Calculated properties

wurtzite AlN with Si on 6.25% of the cation sites and compensating vacancies on 2.08% of the cation sites ((0001) film at +2% biaxial strain, one quasi-random Al44Si3N48 cell) was studied in DFT-LDA (remark: the same calculation in r2SCAN+rVV10 missed its lab check), where its thickness-mode electromechanical coupling coefficient kt² equals 13.9 %.

Within r2SCAN+rVV10, wurtzite GaN with Ca on 4.17% of the cation sites and Ta on 2.08% of the cation sites (stress-free, one quasi-random Ga45Ca2TaN48 cell) (remark: not checked against measurements) is found to have a thickness-mode electromechanical coupling coefficient kt² of 2.1 %.

Within r2SCAN+rVV10, wurtzite GaN co-doped with Zn (6.25% of cation sites) and W (2.08% of cation sites) (fully relaxed, single Ga44Zn3WN48 SQS) (remark: not checked against measurements) is found to have a thickness-mode electromechanical coupling coefficient kt² of 1.6 %.

Sc-substituted wurtzite AlN (41.7% of all cation sites) with substitution limited to every second c-plane cation layer (fully relaxed Al28Sc20N48 supercell) was studied in DFT-LDA (remark: the same calculation in r2SCAN+rVV10 missed its lab check), where its thickness-mode electromechanical coupling coefficient kt² equals 19.5 %.

Er-doped wurtzite AlN with Er on 33.3% of cation sites (fully relaxed, single Al32Er16N48 SQS) was studied in DFT (PBEsol) (remark: the same calculation in r2SCAN+rVV10 missed its lab check), where its thickness-mode electromechanical coupling coefficient kt² equals 15.8 %.

w-AlN with 6.25% Hf and 2.08% compensating vacancies on the cation sublattice ((0001) film, in-plane biaxial strain 0%, a single quasi-random Al44Hf3N48 configuration) was studied in DFT-LDA (remark: the same calculation in r2SCAN+rVV10 missed its lab check), where its thickness-mode electromechanical coupling coefficient kt² equals 10.8 %.

Within DFT (PBEsol), w-GaN with 18.8% Ti and 6.25% compensating vacancies on the cation sublattice (fully relaxed, single Ga36Ti9N48 SQS) (remark: not checked against measurements) is found to have a thickness-mode electromechanical coupling coefficient kt² of 3.2 %.

Within HSE06 hybrid DFT, Cd-doped wurtzite ZnO with Cd on 41.7% of cation sites (fully relaxed, single Zn28Cd20O48 SQS) (remark: not checked against measurements) is found to have a thickness-mode electromechanical coupling coefficient kt² of 9.7 %.

Cd-doped wurtzite ZnO with Cd on 50% of cation sites (fully relaxed, single Zn24Cd24O48 SQS) was studied in r2SCAN+rVV10 (remark: not checked against measurements; the gap is narrow, which makes responses unsure), where its thickness-mode electromechanical coupling coefficient kt² equals 15.0 %.

wurtzite GaN co-doped with Mg (25% of cation sites) and Ge (25% of cation sites) (fully relaxed, single Ga24Mg12Ge12N48 SQS) was studied in DFT (PBEsol) (remark: not checked against measurements), where its thickness-mode electromechanical coupling coefficient kt² equals 2.7 %.

Within r2SCAN meta-GGA, wurtzite Zn0.67Mg0.33O with 6.25% uncompensated vacancies on the oxygen sublattice (fully relaxed, single Zn32Mg16O45 SQS) (remark: not checked against measurements) is found to have a thickness-mode electromechanical coupling coefficient kt² of 10.2 %.

wurtzite GaN co-doped with Mg (8.33% of cation sites) and Ti (8.33% of cation sites) (fully relaxed, single Ga40Mg4Ti4N48 SQS) was studied in DFT-LDA (remark: not checked against measurements), where its thickness-mode electromechanical coupling coefficient kt² equals 2.9 %.

Within r2SCAN meta-GGA, wurtzite AlN with Ca on 33.3% of the cation sites and V on 16.7% of the cation sites (stress-free, one quasi-random Al24Ca16V8N48 cell) (remark: the same calculation in r2SCAN+rVV10 missed its lab check) is found to have a thickness-mode electromechanical coupling coefficient kt² of 1.7 %.

Within DFT (PBEsol), w-GaN ((0001) film, -2% epitaxial strain) (remark: not checked against measurements) is found to have a thickness-mode electromechanical coupling coefficient kt² of 0.7 %.

w-AlN with 6.25% Zr and 2.08% compensating vacancies on the cation sublattice ((0001) film, in-plane biaxial strain -3%, a single quasi-random Al44Zr3N48 configuration) was studied in r2SCAN+rVV10 (remark: this method missed its lab check), where its thickness-mode electromechanical coupling coefficient kt² equals 9.4 %.

Within r2SCAN+rVV10, In-doped wurtzite GaN with In on 33.3% of cation sites ((0001) film, in-plane biaxial strain -1%, a single quasi-random Ga32In16N48 configuration) (remark: not checked against measurements) is found to have a thickness-mode electromechanical coupling coefficient kt² of 2.0 %.

Within DFT-LDA, wurtzite AlN co-doped with Be (4.17% of cation sites) and Hf (4.17% of cation sites) (fully relaxed, single Al44Be2Hf2N48 SQS) (remark: the same calculation in r2SCAN+rVV10 missed its lab check) is found to have a thickness-mode electromechanical coupling coefficient kt² of 9.4 %.

Within r2SCAN+rVV10, Ga-doped wurtzite Al0.67Sc0.33N with Ga on 16.7% of cation sites ((0001) film, in-plane biaxial strain +3%, a single quasi-random Al24Sc16Ga8N48 configuration) (remark: this method missed its lab check) is found to have a thickness-mode electromechanical coupling coefficient kt² of 33.9 %.

Within DFT-LDA, wurtzite GaN with Lu on 8.33% of the cation sites ((0001) film at 0% biaxial strain, one quasi-random Ga44Lu4N48 cell) (remark: not checked against measurements) is found to have a thickness-mode electromechanical coupling coefficient kt² of 3.1 %.

Y-doped wurtzite Ga0.75Sc0.25N with Y on 4.17% of cation sites (fully relaxed, single Ga34Sc12Y2N48 SQS) was studied in DFT-LDA (remark: not checked against measurements), where its thickness-mode electromechanical coupling coefficient kt² equals 10.1 %.

Within HSE06 hybrid DFT, wurtzite Al0.67Sc0.33N with substitutional Be on 18.8% of cations, charge-compensated by N vacancies on 6.25% of the N sublattice (fully relaxed, single Al23Sc16Be9N45 SQS) (remark: the same calculation in r2SCAN+rVV10 missed its lab check) is found to have a thickness-mode electromechanical coupling coefficient kt² of 24.0 %.

Within HSE06 hybrid DFT, wurtzite Al0.67Sc0.33N with In on 8.33% of the cation sites (stress-free, one quasi-random Al28Sc16In4N48 cell) (remark: the same calculation in r2SCAN+rVV10 missed its lab check) is found to have a thickness-mode electromechanical coupling coefficient kt² of 18.5 %.

Within HSE06 hybrid DFT, wurtzite AlN co-doped with Be (16.7% of cation sites) and Ge (16.7% of cation sites) (fully relaxed, single Al32Be8Ge8N48 SQS) (remark: the same calculation in r2SCAN+rVV10 missed its lab check) is found to have a thickness-mode electromechanical coupling coefficient kt² of 4.0 %.

Y-doped wurtzite GaN with Y on 8.33% of cation sites ((0001) film, in-plane biaxial strain -3%, a single quasi-random Ga44Y4N48 configuration) was studied in r2SCAN meta-GGA (remark: not checked against measurements), where its thickness-mode electromechanical coupling coefficient kt² equals 0.8 %.

Gd-doped wurtzite Al0.67Sc0.33N with Gd on 2.08% of cation sites (fully relaxed, single Al31Sc16GdN48 SQS) was studied in DFT-LDA (remark: the same calculation in r2SCAN+rVV10 missed its lab check), where its thickness-mode electromechanical coupling coefficient kt² equals 26.5 %.

Within r2SCAN+rVV10, Y-doped wurtzite AlN with Y on 33.3% of cation sites ((0001) film, in-plane biaxial strain 0%, a single quasi-random Al32Y16N48 configuration) (remark: this method missed its lab check) is found to have a thickness-mode electromechanical coupling coefficient kt² of 13.7 %.

wurtzite GaN with Mg on 25% of the cation sites and Zr on 25% of the cation sites (stress-free, one quasi-random Ga24Mg12Zr12N48 cell) was studied in DFT-LDA (remark: not checked against measurements), where its thickness-mode electromechanical coupling coefficient kt² equals 27.3 %.

In-doped wurtzite Al0.67Sc0.33N with In on 16.7% of cation sites (fully relaxed, single Al24Sc16In8N48 SQS) was studied in r2SCAN+rVV10 (remark: this method missed its lab check), where its thickness-mode electromechanical coupling coefficient kt² equals 17.6 %.

Within r2SCAN+rVV10, wurtzite AlN with B on 25% of the cation sites (stress-free, one quasi-random Al36B12N48 cell) (remark: this method missed its lab check) is found to have a thickness-mode electromechanical coupling coefficient kt² of 2.5 %.

Within DFT (PBEsol), wurtzite AlN co-doped with Mg (12.5% of cation sites) and Sn (12.5% of cation sites) (fully relaxed, single Al36Mg6Sn6N48 SQS) (remark: the same calculation in r2SCAN+rVV10 missed its lab check) is found to have a thickness-mode electromechanical coupling coefficient kt² of 8.9 %.

Within DFT-LDA, wurtzite AlN co-doped with Zn (8.33% of cation sites) and Hf (8.33% of cation sites) ((0001) film, in-plane biaxial strain +1%, a single quasi-random Al40Zn4Hf4N48 configuration) (remark: the same calculation in r2SCAN+rVV10 missed its lab check) is found to have a thickness-mode electromechanical coupling coefficient kt² of 13.4 %.

Ga-doped wurtzite Al0.67Sc0.33N with Ga on 8.33% of cation sites ((0001) film, in-plane biaxial strain -1%, a single quasi-random Al28Sc16Ga4N48 configuration) was studied in DFT-LDA (remark: the same calculation in r2SCAN+rVV10 missed its lab check), where its thickness-mode electromechanical coupling coefficient kt² equals 17.8 %.